DFT results

Within transition-state theory on rev-vdW-DF2//r²SCAN+rVV10 (no better than guessing on published processes), the initial uptake of tetrakis(dimethylamido)hafnium after the inhibitor C6H6 (100 Pa; a layer with a one-molecule gap in each cell wherever it stays) on pair of bare W(110) and, as its reference, amorphous HfO2 with 6.7 OH/nm² (precursor partial pressure 10 Pa) (remark: this method missed its lab check on sticking probabilities; first steps on ideal surfaces, not a film's selectivity; one patch of a glass that a learned potential made; this approach missed its lab check on selectivity; uptake on W(110) is rough) is found to have a log10 of the uptake rate on W(110) over that on HfO2 (150 °C) of -4.9, a log10 of the uptake rate on W(110) over that on HfO2 (250 °C) of -6.0 and a log10 of the uptake rate on W(110) over that on HfO2 (350 °C) of -6.6.